At the r2SCAN meta-GGA level, MnNi₆Ir (space group #123) shows a D(E_F) of 0.97 per eV per atom. At the r²SCAN+U level, NaNi2CoO6 (space group C2/m) shows a 3d orbital population per Ni atom (occupied states) of 8.0, a DOS-weighted average of E − E_VBM over occupied Ni 3d states of -3.60 eV, a 3d orbital population per Co atom (occupied states) of 7.1, a DOS-weighted average of E − E_VBM over occupied Co 3d states of -1.65 eV, a 2p orbital population per O atom (occupied states) of 4.9 and a DOS-weighted average of E − E_VBM over occupied O 2p states of -2.98 eV. According to r²SCAN+U, KCoO₂ (space group #122) has a magnetic moment of 0.00 Bohr magnetons per atom. According to r²SCAN+rVV10, BaSr2CaCl8 (space group Pmmm) has a zz component of the Ba electric-field-gradient tensor in its principal axis system of 0.75 ×10²¹ V/m², a barium electric field gradient (EFG) asymmetry parameter of 0.92, a Ba quadrupolar coupling constant C_Q (absolute value) of 4.26 MHz, a highest nuclear quadrupole resonance frequency of barium of 2.41 MHz, a zz component of the Sr electric-field-gradient tensor in its principal axis system of 0.44 ×10²¹ V/m² and a strontium electric field gradient (EFG) asymmetry parameter of 0.78. According to r2SCAN meta-GGA, SrPt₁₂B₆ (space group #166) has a 5d orbital population per Pt atom (occupied states) of 8.9, an occupied Pt 5d band center relative to the Fermi level of -3.95 eV, a 2p orbital population per B atom (occupied states) of 2.5 and an occupied B 2p band center relative to the Fermi level of -5.31 eV. At the r²SCAN+U shifted to the HSE06 gap level, Ac₄NiGa₃O₁₂ (space group #139) shows a calculated energy difference ΔE (absorption onset minus band gap) of 0.38 eV, a lowest photon energy with direct absorption coefficient α_dir ≥ 10 μm⁻¹ of 2.84 eV, an α_direct at λ = 589 nm of 1.7 per μm and an ideal solar cell efficiency for a 0.5 μm thick absorber with direct absorption only of 14.1 %. According to r²SCAN+rVV10, AgSn₄Te₅ (space group #139) has a 4d orbital population per Ag atom (occupied states) of 9.9, an occupied Ag 4d band center relative to the Fermi level of -3.87 eV, a 5s orbital population per Sn atom (occupied states) of 1.8, an occupied Sn 5s band center relative to the Fermi level of -6.33 eV, a 5p orbital population per Sn atom (occupied states) of 2.0 and a 5s orbital population per Te atom (occupied states) of 1.8. According to r2SCAN meta-GGA, La₄SnCSb (space group #63) has a magnetization of 0.024 T and a spin polarization at the Fermi level of 31 %. At the r2SCAN meta-GGA level, YMg₂Ru (space group #63) shows a G-modulus of 30.3 GPa, a Young's modulus E of 79.3 GPa, a Poisson's coefficient ν of 0.31, a crystallographic density D_x of 4.64 g/cm^3, a bulk modulus under hydrostatic loading of 68.9 GPa and a universal elastic anisotropy index of 1.1. According to r²SCAN+U, Mg₂Mn₃O₈ (space group #186) has a volume of 10.2 Å³/atom. At the r2SCAN meta-GGA level, Ti₄CuAuN₂ (space group #187) shows a plasma energy of 2.76 eV, an rms Fermi velocity ⟨v_F²⟩^(1/2) of 3.24 ×10⁵ m/s, a ρλ of 22.6 ×10⁻¹⁶ Ω m², a minimum plasma frequency of 1.62 eV, a plasma frequency along the direction where it is highest of 3.18 eV and a ρλ product along the best axis of 17.8 ×10⁻¹⁶ Ω m². At the r2SCAN meta-GGA level, SrRh₂Al₁₀ (space group #63) shows a R(450 nm) of 62 %, a R(550 nm) of 63 %, a R(633 nm) of 62 % and a R(650 nm) of 62 %.